Computed values

We ran PET-OMat-S (machine-learned potential) on CaMg2Pt3 (space group P4/mmm, tetragonal) and found that its K0 is 103 GPa.

When PbMgSeTe (space group R3m) is calculated with GGA-PBEsol, the K0 is 52 GPa.

When Ti2GaSn (space group I-4m2) is calculated with GGA-PBEsol, the K0 is 120 GPa.

When Zr2MgIn (space group Cmmm, orthorhombic) is calculated with PET-OMAD-S (machine-learned potential), the K0 is 84 GPa.

We ran GGA-PBEsol on In3P2As (space group P-3m1, trigonal) and found that its K0 is 80 GPa.

When LuMoN3 (space group Cmcm, orthorhombic) is calculated with GGA-PBEsol, the K0 is 161 GPa.

We ran HISS on Ag8Al (space group I4/mmm, tetragonal) and found that its K0 is 93 GPa.

We ran GGA-PBEsol on Sc4SbS4 (space group I4/m, tetragonal) and found that its K0 is 76 GPa.

When BaPb3Ga4O10 (space group P1, triclinic) is calculated with r²SCAN, the K0 is 66 GPa.

We ran PET-OMAD-S (machine-learned potential) on YK2BiSeS3 (space group Pm, monoclinic) and found that its K0 is 40 GPa.

When Ca4BiSe2I (space group I4/mmm, tetragonal) is calculated with LDA, the K0 is 44 GPa.

We ran PET-OMAD-S+D3(BJ) (machine-learned potential) on MgLa2HfO6 (space group R-3, rhombohedral) and found that its K0 is 141 GPa.

We ran PET-OMat-S (machine-learned potential) on La2NiTe (space group R-3m) and found that its K0 is 49 GPa.

When Sc3NiCu2 (space group Cmmm, orthorhombic) is calculated with GGA-PBEsol, the K0 is 105 GPa.

When InAl4N2As3 (space group I-4m2) is calculated with PET-OMAD-S (machine-learned potential), the K0 is 95 GPa.

When Li2PbF6 (space group P-31m) is calculated with GGA-PBEsol, the K0 is 56 GPa.

When Ca6NiPd2In3 (space group Cmmm, orthorhombic) is calculated with PET-OMat-S (machine-learned potential) (remark: doubtful: it relaxed to a cell whose proportions differ from the given one's by over 8%), the K0 is 41 GPa.

When VCr3SeS5 (space group P1, triclinic) is calculated with MACE-MPA-0 (machine-learned potential) (remark: not the ground state), the K0 is 64 GPa.

When Ba2IrPdO6 (space group Fm-3m, cubic) is calculated with PET-OMat-S (machine-learned potential) (remark: not the ground state), the K0 is 119 GPa.

We ran PET-OMAD-S (machine-learned potential) on TiMo (space group Cmmm, orthorhombic) and found that its K0 is 170 GPa.

When Cd3ZnHgSe4Te (space group Cm, monoclinic) is calculated with Stillinger-Weber (force field), the K0 is 54 GPa.

When Li2RaSnSe4 (space group I-42m, tetragonal) is calculated with PET-MAD-S 1.6 (machine-learned potential), the K0 is 37 GPa.

When Mg2ZnCd2O5 (space group Imm2) is calculated with MACE-MPA-0 (machine-learned potential), the K0 is 98 GPa.

We ran PET-OMat-S (machine-learned potential) on TaV2C3 (space group P4/nmm, tetragonal) and found that its K0 is 282 GPa.